Computed values

## free-standing ZrO<sub>2</sub> slab (parent phase: polar orthorhombic Pca21, orientation: (101), cation layers: 8), polar axis: c, adsorbate: O as peroxide, atoms added per face per cell: 3, cell area: 37 Å²
one-shot HSE06 on r2SCAN+rVV10 orbitals and geometries results
remark: not checked against measurements; the bare film is only metastable
change in ionisation energy from the bare film (from the bulk band edge, mean of both faces): 1.27 eV

## free-standing (100) slab of antipolar orthorhombic (Pbca) Hf<sub>0.5</sub>Zr<sub>0.5</sub>O<sub>2</sub> with 6 cation layers, 2 NH-for-O substitution(s) per 27 Å² surface cell on each side, layer-by-layer Hf/Zr ordering, indices of the 10.0 × 5.2 × 5.1 Å bulk cell
r2SCAN+rVV10 results
remark: not checked against measurements; the bare film is only metastable; sensitive to the arrangement of H
change in ionisation energy from the bare film (from the bulk band edge, mean of both faces): -1.54 eV